[DFT-r2SCAN] CdAgICl₂ in #8: electron effective mass = 0.32 m_e
[DFT-PBEsol] BiHgRbF₆ in #149: calculated smallest direct gap = 3.411 eV
[DFT-PBEsol] AuGa2 in C2/c, on the lattice of AuSn2 (remark: doubtful): mean distance from the Ga site to its 5 nearest neighbours = 2.778 Å
[HISS] Al₃MoY₄ in #139: calculated band gap = 0.00 eV